Computed values

When a Cl atom (in Cl2Hf; bonded to Hf; accepting an H bond from O) of the adsorbed product of the step O-H* + O-HfCl3* → (O)2HfCl2* + HCl (earlier: HfCl4 binds at O-H and loses Cl as HCl) on a-HfO2 functionalized with OH at 6.7 groups/nm² (θ = 0.84 nm⁻²) is calculated with HSE06 ΔSCF on r²SCAN+rVV10 geometries (remark: not checked against measurements; one small patch, and a learned potential made the glass; the product may have lower forms), the core-level Cl 2p3/2 binding-energy shift (relative to Cl bonded to Hf in gaseous HfCl4) is -3.11 eV.
We ran PBEsol ΔSCF on r²SCAN+rVV10 geometries on a Cl atom (in Cl4Si2; bonded to Si, and to Si of the surface; Cl-Si 2.22 Å, Cl-surface Si 2.33 Å) of reacted Si2Cl6 (split into Cl4Si2 (on N and Si) and 2 × Cl (on Si)) on bare β-Si3N4(0001) (coverage 0.67 per nm²) (remark: not checked against measurements; the surface is metastable, as it has a lower form; other products may be lower) and found that its core-level Cl 2p3/2 binding-energy shift (relative to Cl bonded to Si in gaseous Si2Cl6) is -0.43 eV.
When a Cl atom (bonded to Ge of the surface; accepting an H bond from O) of reacted HfCl4 (split into Cl3HHfO (with OH from the slab, on O) and Cl (on Ge)) on Ge(100)-(2×1) slab with one OH at the same end of every dimer in a row and one H at the opposite end (θ = 0.78 nm⁻²) is calculated with r²SCAN ΔSCF on r²SCAN+rVV10 geometries (remark: not checked against measurements; other products may be lower), the core-level Cl 2p3/2 binding-energy shift (relative to Cl bonded to Hf in gaseous HfCl4) is -2.70 eV, the initial-state part of the Cl 2p3/2 shift (relative to Cl bonded to Hf in gaseous HfCl4) is -0.65 eV and the final-state (screening) part of the Cl 2p3/2 shift (relative to Cl bonded to Hf in gaseous HfCl4) is -2.05 eV.
We ran r²SCAN ΔSCF on r²SCAN+rVV10 geometries on a Cl atom (in Cl4Si2; bonded to Si, and to Al of the surface; one of 2 alike) of reacted Si2Cl6 (split into Cl4Si2 (on Al and N) and 2 × Cl (on Al)) on bare, unpassivated (10-10) AlN (θ = 1.08 nm⁻²) (remark: not checked against measurements; other products may be lower) and found that its core-level Cl 2p3/2 binding-energy shift (relative to Cl bonded to Si in gaseous Si2Cl6) is -0.93 eV, its initial-state part of the Cl 2p3/2 shift (relative to Cl bonded to Si in gaseous Si2Cl6) is 0.48 eV and its final-state (screening) part of the Cl 2p3/2 shift (relative to Cl bonded to Si in gaseous Si2Cl6) is -1.41 eV.